{"compound": "monoclinic Sn2Ge2SSe3", "space_group": "Pm, #6", "method": "LDA", "theoretical band gap [eV]": 0.62}
{"compound": "Hg4Se3S", "space_group": "Amm2", "method": "r2SCAN", "highest phonon frequency at q = 0 for the cell used in the calculation [cm^-1]": 233.6, "ΔE_mix vs. P42/mnm HgS and P42/mnm HgSe [meV atom⁻¹]": 4.052}
{"compound": "cubic MgCuP", "space_group": "F-43m, #216", "method": "PBEsol", "atomic volume [Å^3/atom]": 16.0}
{"compound": "tetragonal Y2O2Te (yttrium oxytelluride)", "space_group": "I4/mmm, #139", "system": "+1.6% [100] uniaxial strain", "method": "SevenNet-l3i5 (machine-learned potential)", "strain energy per atom [meV atom⁻¹]": 2.010, "uniaxial normal stress (compression negative) [GPa]": 2.050}
{"compound": "orthorhombic CdZnSeTe", "space_group": "Pmm2, #25", "method": "PBEsol+D3(BJ)", "atomic volume [Å^3/atom]": 26.9}
{"compound": "MgTl2Se4", "space_group": "R-3m", "system": "on the lattice of MgIn2Se4", "method": "r2SCAN+D3(BJ)", "lowest optical phonon frequency at Γ (imaginary shown as negative) [cm^-1]": 19.97}
{"compound": "monoclinic Sr2HfPtO6", "space_group": "C2/m, #12", "system": "+3% biaxial strain parallel to (001)", "method": "r2SCAN", "strain energy per atom [meV atom⁻¹]": 18.43, "average of the two in-plane principal stresses (tension taken as positive) [GPa]": 7.509}
{"compound": "tetragonal MgCrO2", "space_group": "P4/mmm, #123", "method": "MACE-MPA-0 (machine-learned potential)", "remark": "not the ground state", "atomic volume [Å^3/atom]": 10.5}